SrF2(111), reaction Sr(PMe3)* + 2 F* → Sr vacancy + SrF2(PMe3)(g) at a top Sr atom (originally bonded to 7 F), 1.29 nm² cell; HSE06-D3(BJ)//r2SCAN+rVV10 (remark: not checked against measurements); etch product desorption energy 6.56 eV
ordered Hf0.5Zr0.5O2 in Pc, Al–Ti defect pair (Al_Zr–Ti_Hf), polar orthorhombic phase, Hf and Zr in alternate (001) planes, charge -2, spin 1/2, about C1 symmetry, nucleus: O with 1 Ti at 2.11 Å, 2 Zr at 2.15 to 2.31 Å and 1 Hf at 2.18 Å, 2.11 Å from the atom with the most spin; HSE; principal component of A(¹⁷O) with the smallest absolute value -1.13 MHz; ¹⁷O HFC principal value Aii (second largest in magnitude) 4.17 MHz; largest-magnitude principal value of the ¹⁷O hyperfine tensor 4.99 MHz; A_iso^core(¹⁷O) 0.38 MHz
β-Si3N4 in P6_3/m, Mg–Si defect pair (Mg_Si–Si_N), charge 0, spin 1/2, on the N site with 3 Si at a mean 1.73 Å, about Cs symmetry, nucleus: N with 3 Si at 1.75 to 1.87 Å and 1 Mg at 2.18 Å, 3.17 Å from the atom with the most spin; HSE; atomic p spin population ρp (PAW sphere) 0.006 electrons
amorphous In-Ga oxide (In:Ga = 1:5), Ga atom (with a share of the trapped electrons; neighbours O at 1.89, 1.89 and 1.92 Å; nearest metal Ga at 2.45 Å; 2.78 Å from the defect) at interstitial H (charge -1; as a hydroxyl; nearest metals Ga at 2.3 Å, Ga at 2.8 Å, Ga at 2.8 Å, Ga at 2.8 Å and Ga at 3.2 Å); LAK ΔSCF on r2SCAN geometries (remark: not checked against measurements; a learned potential made the glass; the structure isn't a minimum in HSE06; metals trap two of the electrons, and in HSE06 such forms are almost never as stable as charge +1; without the cell's charged background, about 0.2 eV higher per unit of positive charge); Ga 2p BE shift vs. mean Ga BE of the defect-free film -0.97 eV
antipolar orthorhombic Pbca HfO2 with a scandium cation fraction of 12.5% and a compensating oxygen-vacancy concentration of 3.12% of O sites, clamped to the polar phase's (001) plane at -2% biaxial strain, in its own lowest orientation, one quasi-random Hf28Sc4O62 cell; r²SCAN (remark: not checked against measurements); energy relative to the polar orthorhombic Pca2_1 film -41.3 meV per formula unit
Y3Al5O12 garnet, Fe at an interstitial site (Fe_i); r²SCAN (remark: this charge state isn't settled); dNN(Fe–O) at q = +4 1.75 Å
hydrogenated amorphous silicon carbide (SiC:H) with 42% H (modelled as Si40C44H60), reaction Si-H + H2S → Si-SH + H2 of one molecule with one Si-H bond, at one 1.49 Å bond picked as typical, with the attacked Si bonded to 2 H and 2 C, and the leaving H to 1 Si, at the transition state; r2SCAN+rVV10 (remark: the glass is a bond-switching model); Bader charge on the attacked Si atom 2.66 e; net atomic charge of the leaving H from Bader analysis -0.46 e; Bader charge of the molecule-derived S -0.47 e; Bader charge on the transferred H atom 0.17 e
wurtzite GaN in P6_3mc, Ca–Be defect pair (Ca_Ga–Be_i), charge +1, C1 but nearly Cs symmetry, atom: the defect's Be, with 3 N and 5 Ga as neighbours; r²SCAN (remark: further local modes may be missing); on-site force constant along the stiffest axis (all other atoms fixed) 25.4 eV/Å²; self-force constant along the middle principal axis with the rest of the lattice frozen 16.6 eV/Å²; self-force constant along the softest principal axis with the rest of the lattice frozen 8.73 eV/Å²
Ni on W's site beside a vacancy of Se in free-standing monolayer 2H-WSe2; r2SCAN+rVV10; charge state with the lowest formation energy at midgap EF 0.00 e
Rh_i in amorphous Ta3N5, mean over cells' lowest sites; HSE06 on r2SCAN geometries (remark: not checked against measurements; a learned potential made the glass); transition level ε(+3/+1) measured from the VBM 1.40 eV
bixbyite In2O3 in Ia-3, N on O's site, net spin 1 μB at charge +2 and 0 μB at charge +1; HSE (remark: one charge is never the lowest (negative U); the host also self-traps holes; such barriers missed their lab check, and real ones can be far lower); hole capture barrier Eb (classical, CCD, initial charge state q = +1) 0.03 eV; Marcus hole-capture barrier, q = +1 0.01 eV
melt-quenched amorphous InGaZnO4 (quench rate 3 K/ps), O atom (bonded to 2 In and 2 Ga; 3.71 Å from the defect) at an O vacancy holding one H (charge -1; as H on metal; the missing O was bonded to 3 Ga; nearest metals Ga at 1.7 Å, Ga at 2.0 Å, Ga at 2.2 Å, Ga at 3.0 Å and Zn at 3.3 Å); r²SCAN (remark: not checked against measurements; a learned potential made the glass; metals trap two of the electrons, and in HSE06 such forms are almost never as stable as charge +1; without the cell's charged background, about 0.2 eV higher per unit of positive charge; with the core hole its sign may differ); ΔEB(O 1s, initial state) with respect to the pristine-film O average 0.70 eV; initial-state ΔBE(O 1s) vs. the same atom without the defect -0.02 eV
a-InGaZnO (In:Ga:Zn = 4:1:1), O atom (bonded to 4 In; 3.23 Å from the defect) at interstitial H (charge -1; as a hydroxyl; nearest metals In at 2.5 Å, In at 2.7 Å, In at 2.8 Å, In at 3.2 Å and In at 3.3 Å); HSE06 on r2SCAN geometries (remark: such values missed their lab check; a learned potential made the glass; metals trap two of the electrons, and in HSE06 such forms are almost never as stable as charge +1; includes a lasting rearrangement of the glass); ¹⁷O QCC (C_Q) -3.42 MHz
Al(CH3CH(CH2)CH3)Cl2 adsorbed on Al-terminated D023-ZrAl3(110); rev-vdW-DF2; nearest-neighbour distance from adsorbate Al to surface Al 2.93 Å; minimum adsorbate–surface Al–Zr distance 2.93 Å; minimum adsorbate–surface Cl–Al distance 2.32 Å; r(Al–C) within the adsorbate 1.99 Å; C–C bond distance in the adsorbate 1.53 Å; d_max(Al-Cl) within the adsorbate 2.45 Å
reaction MoH2Cp2(g) + 2 SiH3N(CH3)2(g) → MoSi2(s) + 2 CpH(g) + 2 CH3NCH2(g) + 4 H2(g); ωB97M-V with measured sublimation enthalpies and rev-vdW-DF2's formation energy of the solid (remark: this method missed its lab check); 298 K reaction enthalpy 0.75 eV
baddeleyite (ZrO2), Zr-site Li (Li_Zr), charge -1, C1 symmetry, local vibrational mode: the only one, mainly a stretch of O-O; r²SCAN (remark: its lab check passed, but had no case like this); change in harmonic vibrational frequency upon ¹⁸O labeling of the ¹⁶O atom of the defect -25.1 cm^-1; Δω_harm (¹⁶O → ¹⁸O, one O at 1.48 Å from the defect O) -23.6 cm^-1
amorphous oxide of Ga and Zn in the atomic ratio 1:1, Ga atom (bonded to 4 O at 1.83 to 1.88 Å) (the higher in coupling of 2 such), defect-free, quenched sample 8; HSE06 on r2SCAN geometries (remark: such values missed their lab check; a learned potential made the glass); ⁷¹Ga C_Q 13.7 MHz
theta-TaN in P-6m2, W–vacancy defect pair (W_Ta–V_Ta), in the lowest form on its migration path; RPBE (remark: a rival form or path lies close; not checked against measurements); defect relaxation volume -5.4 Å³
3-atom Bi cluster on Ru(0001) covered by a full monolayer of H in fcc hollow sites, lowest form found, unreacted with the surface; GGA-PBEsol (remark: the same calculation in r2SCAN+rVV10 missed its lab check; includes the adatoms' reaction with the surface's H); island binding energy per atom with respect to well-separated adatoms (> 0 if bound) -0.08 eV; energy required to detach a single atom from the cluster onto the bare surface as an isolated adatom -0.17 eV
cubic CeO2, Ru atom occupying a Ce lattice site, Δμ_i = 0 for all elements, relative to the elemental phases; HSE (remark: not converged with the cell's size; a hybrid suits this metal reservoir poorly; not checked against measurements); defect formation energy at the valence band maximum (q = -3) 19.25 eV
α-cristobalite SiO2(101) with 4.9 Q3 silanols per nm², etch step (*CH2)2(*O)SiF + HF(g) + NH3(g) → (*CH2)(*O)SiF2 + *CH3 + NH3(g) (HF breaking the Si-C back bond, with NH3 as the proton's relay; CH2 in place of two of the site's O neighbours), 1.63 nm² cell; HSE06-D3(BJ)//r2SCAN+rVV10 (remark: not checked against measurements; a proton is already shared or passed in the adsorbed state); pre-reaction coadsorption energy of both molecules, negative when bound -1.51 eV
a-InGaZnO (In:Ga:Zn = 5:1:6), O atom (bonded to 1 In, 1 Ga and 1 Zn; 2.98 Å from the defect) at an O vacancy (charge +2; the missing O was bonded to 2 In and 2 Zn; nearest metals Zn at 2.2 Å, In at 2.2 Å, Zn at 2.6 Å, In at 2.6 Å and Ga at 3.3 Å); r²SCAN (remark: not checked against measurements; a learned potential made the glass; without the cell's charged background, about 0.2 eV higher per unit of positive charge; with the core hole its sign may differ); ΔEB(O 1s, initial state) with respect to the pristine-film O average 0.41 eV; initial-state ΔBE(O 1s) vs. the same atom without the defect 0.14 eV
W_Ga defect near the interface between amorphous Al2O3 and the amorphous InGaZnO4 beneath it, 0.6 Å into the amorphous InGaZnO4 from interface 2, at a site bonded to 5 O, Fermi level at the VBM of amorphous InGaZnO4, against bcc W and α-Ga; HISS (remark: one site in one model; a hybrid's energy for a metal is a doubtful reference; not checked against measurements); E^f (q = +1) -2.36 eV
hafnium diffusion along the Σ5 (310)[001] symmetric tilt grain boundary in fcc rhodium; r²SCAN (remark: this method missed its lab check; may depend on the cell's width); Em(Hf_i) along [1-30], interstitial or interstitialcy 1.60 eV